First-principles data

Within MS1, a (1 0 1)-oriented tetragonal Nb8Au surface [#139] (9.5 Å thick) is found to have an electronic DOS in a window of about ±0.2 eV centered on the Fermi energy of 1.098 states/eV per atom.
Within WC, rhombohedral La2Pd [#166] is found to have a calculated E_gap of 0.00 eV.
orthorhombic Zr2Pt2SiGe [#31] was studied in r2SCAN meta-GGA, where its volume equals 16.8 Å³ per atom.
Within HSEsol+SOC, a (1 0 0)-oriented tetragonal AuAsO4 surface [#82] (9.0 Å thick) is found to have an electron affinity (EA) of 5.72 eV.
Pt on the Cu site (Pt_Cu) in tetragonal Nb4CuSi [#124] (1 out of 4) was studied in r2SCAN meta-GGA, where its cell parameter a equals 6.261 Å, its unit-cell parameter c equals 5.008 Å, its mean dopant-site bond length (CN = 10) equals 2.668 Å and its relative change in volume per atom equals 1.249 %.
Within r2SCAN+rVV10, the (110) surface of WSnS3Te [Imm2] (10.5 Å film) is found to have an electronic DOS in a window of about ±0.2 eV centered on the Fermi energy of 0.189 states/eV per atom.
Within HSE06 hybrid DFT, VIr6Rh [P4/mmm] is found to have an electronic DOS in a window of about ±0.4 eV centered on the Fermi energy of 0.674 states/eV per atom.
Within HSE12s, a (11-20)-oriented hexagonal KBaBi surface [#194] (12.1 Å thick) is found to have a valence band maximum below the vacuum level of 2.68 eV.
Within rev-vdW-DF2, a (0 1 0)-oriented monoclinic Sr2Bi2O2Se3 surface [#12] (4.1 Å thick) (remark: doubtful: it includes the strain energy of another functional's geometry) is found to have a specific surface energy of 0.53 J m⁻².
Within r2SCAN meta-GGA, Ta2W2S7Te [P1] is found to have an electronic DOS in a window of about ±0.4 eV centered on the Fermi energy of 0.428 states/eV per atom.
A neutral Te-on-Cd antisite (Te_Cd) in rhombohedral CdZn3Se2Te2 [#160] (32-atom cell, chemical potentials of the pure elements) was studied in optB86b-vdW (remark: doubtful: it includes the strain energy of another functional's geometry), where its formation enthalpy equals 2.54 eV.
The (101) surface of TlSe-type KInS2 [I4/mcm] (12.6 Å film) was studied in HSE06 hybrid DFT, where its specific surface energy equals 0.47 J m⁻².